Within HSE06@PBE, the (110) surface of AlN (space group F-43m) (6.2 Å film) is found to have an electron affinity of 2.93 eV. Measurements on AlN (wurtzite, P63mc) find an electron affinity of 1.9 eV (298 K).